Simulation summary

DFT-HSE06 gives the (010) La8CuSn2 surface (space group P-1, No. 2) (19.3 Å thick film) a calculated band gap of 0.00 eV.